compound; symmetry; case; functional; remark; maximum zone-center phonon frequency (no LO-TO splitting) [1/cm]
La2AsTe; R-3m; -; PET-OMat-S (machine-learned potential); without LO-TO splitting; 166
Cs2BiOF5; I4mm, no. 107; on the lattice of Cs2SbOF5; PBEsol; without LO-TO splitting; 671